Computed values

MgZr4N5 in I4/m
functional: r2SCAN
phonon-limited resistivity at 300 K along the best direction in r2SCAN, with any correction for spin-orbit coupling: 12.60 μΩ cm

cesium tin selenide (Cs2SnSe3) in #12
functional: HSE06
net moment: 0.00 μB per atom

CuSbS3 in #148
functional: HSE06
computed least direct gap: 0.93 eV
computed band gap with spin-orbit coupling: 0.86 eV

stannite-type silver zinc tin sulfide
functional: perturbation theory (r2SCAN)
electronic permittivity, as AMSET was given it: 6.9

Yb-Ni-Cd compound YbNi4Cd in #216
functional: r2SCAN
energy of formation: -0.23 eV per atom

Zn2GeSiN4 in P21, (102) surface
functional: r2SCAN
surface energy: 1.98 J/m²

thallium cadmium tin telluride (Tl2CdSnTe4) in #121, (110) facet
functional: r2SCAN
ionization potential: 4.65 eV

La2PtGe in P21/m
functional: r2SCAN
net moment: 0.00 μB per atom